Simulation summary

At the r2SCAN level, the Ti-Rh-Al compound TiRh6Al (space group P4/mmm) shows an electron occupation of the 3d subshell per titanium atom of 2.7, a Ti 3d-band center vs. E_F (occupied states) of -2.32 eV, an electron occupation of the 4d subshell per rhodium atom of 8.2, a Rh 4d-band center vs. E_F (occupied states) of -2.77 eV, an electron occupation of the 3p subshell per aluminum atom of 2.1 and an Al 3p-band center vs. E_F (occupied states) of -3.93 eV.
At the r²SCAN+rVV10 level, C2H12Br4HgN6 (space group C2/c) shows an electron occupation of the 5d subshell per mercury atom of 10, a normalized first moment of the occupied Hg 5d projected density of states about the VBM of -5.28 eV, an electron occupation of the 2p subshell per carbon atom of 1.8, a normalized first moment of the occupied C 2p projected density of states about the VBM of -6.65 eV, an electron occupation of the 2p subshell per nitrogen atom of 4.2 and a normalized first moment of the occupied N 2p projected density of states about the VBM of -5.49 eV.
At the r2SCAN level, wolframite indium tantalate (space group P2/c) shows an electron occupation of the 5s subshell per indium atom of 0.5, a normalized first moment of the occupied In 5s projected density of states about the VBM of -4.91 eV, an electron occupation of the 5p subshell per indium atom of 0.7, a normalized first moment of the occupied In 5p projected density of states about the VBM of -3.33 eV, an electron occupation of the 5d subshell per tantalum atom of 2.3 and a normalized first moment of the occupied Ta 5d projected density of states about the VBM of -3.35 eV.
At the r2SCAN level, lanthanum nickel palladium silicide (LaNiPdSi2) (space group I-4m2) shows an electron occupation of the 5d subshell per lanthanum atom of 2.3, a La 5d-band center vs. E_F (occupied states) of -2.67 eV, an electron occupation of the 4f subshell per lanthanum atom of 0.2, a La 4f-band center vs. E_F (occupied states) of -2.21 eV, an electron occupation of the 3d subshell per nickel atom of 8.9 and a Ni 3d-band center vs. E_F (occupied states) of -1.83 eV.